[DFT-r2SCAN] Mg3RhAg [Cmcm], neutral Mg vacancy (next to 2 Ag, 9 Mg and 3 Rh), 30-atom cell: mean outward shift of the defect site's first shell of neighbours = -0.045 Å, largest shift of a host atom = 0.223 Å
[DFT-r2SCAN] Cd4Al6O12S [I-43m], neutral Cd vacancy, 46-atom cell: mean outward shift of the defect site's first shell of neighbours = 0.081 Å, largest shift of a host atom = 0.340 Å
[DFT-r2SCAN] monoclinic BaScAuSe3 [P21/m], neutral Au_Sc center, calculated in a cell of 24 atoms: mean outward shift of the defect site's first shell of neighbours = 0.015 Å, largest shift of a host atom = 0.396 Å
[DFT-r2SCAN] tetragonal YSc2InN [P4/mmm], neutral V_In center, calculated in a cell of 30 atoms: mean outward shift of the defect site's first shell of neighbours = 0.009 Å, largest shift of a host atom = 0.186 Å
[DFT-r2SCAN] Cu3SbSe4 [P-43m], neutral Sb vacancy, 32-atom cell: mean outward shift of the defect site's first shell of neighbours = -0.064 Å, largest shift of a host atom = 0.091 Å
[DFT-r2SCAN] Sr3Pd3Si [P-1], neutral Pd vacancy (next to 2 Pd), 28-atom cell: mean outward shift of the defect site's first shell of neighbours = 0.078 Å, largest shift of a host atom = 0.164 Å
[DFT-r2SCAN] orthorhombic Mg2La3Pt2AuIn [Amm2], neutral Mg_In center, calculated in a cell of 36 atoms: mean outward shift of the defect site's first shell of neighbours = -0.007 Å, largest shift of a host atom = 0.080 Å
[DFT-r2SCAN] monoclinic Ga8P7As [Cm], neutral V_Ga center (site 3 of 8), calculated in a cell of 32 atoms: mean outward shift of the defect site's first shell of neighbours = -0.081 Å, largest shift of a host atom = 0.147 Å
[DFT-r2SCAN] monoclinic Ge3Si [C2], neutral Si_Ge center (site 5 of 5), calculated in a cell of 24 atoms: mean outward shift of the defect site's first shell of neighbours = -0.041 Å, largest shift of a host atom = 0.072 Å
[DFT-r2SCAN] tetragonal Cd2SnGeAs4 [I-42m], neutral Cd_Sn center, calculated in a cell of 32 atoms: mean outward shift of the defect site's first shell of neighbours = -0.031 Å, largest shift of a host atom = 0.092 Å
[DFT-r2SCAN] tetragonal Rb2AgAuH6 [I4/mmm], neutral V_Ag center, calculated in a cell of 40 atoms: mean outward shift of the defect site's first shell of neighbours = 0.862 Å, largest shift of a host atom = 0.862 Å
[DFT-r2SCAN] rhombohedral Zr4P3S [R-3m], neutral V_S center, calculated in a cell of 32 atoms: mean outward shift of the defect site's first shell of neighbours = 0.011 Å, largest shift of a host atom = 0.089 Å
[DFT-r2SCAN] chalcocyanite (CuSO4), neutral V_Cu center, calculated in a cell of 48 atoms (remark: not the ground state): mean outward shift of the defect site's first shell of neighbours = 0.122 Å, largest shift of a host atom = 0.220 Å
[DFT-r2SCAN] Mn2FePdNi8 [Amm2], neutral Ni vacancy (site 3 of 5), 24-atom cell: mean outward shift of the defect site's first shell of neighbours = -0.016 Å, largest shift of a host atom = 0.095 Å
[DFT-PBEsol] cubic Rb2NaAsF6 [Fm-3m], neutral V_As center, calculated in a cell of 40 atoms: mean outward shift of the defect site's first shell of neighbours = 0.233 Å, largest shift of a host atom = 0.539 Å
[DFT-PBEsol] triclinic Sn2Ge4SeTe5 [P1], neutral V_Sn center (next to 1 Se and 5 Te), calculated in a cell of 24 atoms: mean outward shift of the defect site's first shell of neighbours = -0.079 Å, largest shift of a host atom = 0.323 Å